Formula & Space group & Functional & Remark & Result \\
\hline
SbBiTeSe2 & Cm & r2SCAN+rVV10 & - & hole effective mass m$_h$* harmonically averaged over directions 0.185 m0 \\
Mg2PbHg3Se3Te3 & Cm & TASK & - & hole effective mass m$_h$* harmonically averaged over directions 0.286 m0 \\
SnAlNaTe$_3$Se & P1, #1 & GGA-PBEsol & - & hole effective mass m$_h$* harmonically averaged over directions 0.999 m0; Hill shear modulus 6.40 GPa; E$_{Hill}$ 16.85 GPa; largest normal-mode wavenumber at the simulation cell's Brillouin-zone center 354.4 1/cm; mixing energy relative to NaAlSnSe$_4$ and NaAlSnTe$_4$ in the I$\bar{4}$ structure 1.114 meV/atom; Poisson's ratio (Hill) 0.316 \\
AuSrBaAs & F$\bar{4}$3m, #216 & DFT-LDA & - & hole effective mass m$_h$* harmonically averaged over directions 0.191 m0; Hill shear modulus 26.15 GPa; E$_{Hill}$ 66.76 GPa; elastic stiffness c11 94.55 GPa; elastic stiffness c12 27.40 GPa \\
BSiSbN$_4$ & R3, #146 & r²SCAN & - & hole effective mass m$_h$* harmonically averaged over directions 1.547 m0 \\
TlNaI$_2$ & R3m, #160 & GGA-PBEsol & - & hole effective mass m$_h$* harmonically averaged over directions 0.706 m0; Hill shear modulus 5.41 GPa; E$_{Hill}$ 14.64 GPa; elastic stiffness c11 21.12 GPa; elastic stiffness c12 10.89 GPa \\
Be$_4$Se$_3$O & P$\bar{4}$3m, #215 & r²SCAN & - & hole effective mass m$_h$* harmonically averaged over directions 0.473 m0; largest normal-mode wavenumber at the simulation cell's Brillouin-zone center 655.5 1/cm; mixing energy relative to BeSe and BeO in the F$\bar{4}$3m structure 280.1 meV/atom \\
Cs$_2$SeCl$_4$Br$_2$ & I4/mmm, #139 & r²SCAN & - & hole effective mass m$_h$* harmonically averaged over directions 1.954 m0 \\
BiRuZrLi & F$\bar{4}$3m, #216 & SCAN+rVV10 & - & hole effective mass m$_h$* harmonically averaged over directions 0.606 m0 \\
Al$_3$InP$_3$Sb & P3m1, #156 & r2SCAN+rVV10 & - & hole effective mass m$_h$* harmonically averaged over directions 0.291 m0 \\
Al2S2Se & Imm2 & GGA-PBEsol & - & hole effective mass m$_h$* harmonically averaged over directions 0.767 m0; Hill shear modulus 20.54 GPa; E$_{Hill}$ 51.05 GPa; Poisson's ratio (Hill) 0.243; polycrystalline longitudinal sound velocity 4.534 km s⁻¹ \\
AlCsSeS & Ama2, #40 & MVS & doubtful & hole effective mass m$_h$* harmonically averaged over directions 2.960 m0 \\
NaKTe & P$\bar{6}$2m, #189 & BEEF-vdW & - & hole effective mass m$_h$* harmonically averaged over directions 0.731 m0 \\
In$_2$MgSe$_2$Te$_2$ & C2, #5 & mBJ & doubtful & hole effective mass m$_h$* harmonically averaged over directions 0.417 m0 \\
Ga2Te2S3 & C2/m & HSE06+D3(BJ) & doubtful & hole effective mass m$_h$* harmonically averaged over directions 0.223 m0 \\
Cs3Sc2AlSb3H3 & R3 & MS1 & doubtful & hole effective mass m$_h$* harmonically averaged over directions 1.914 m0 \\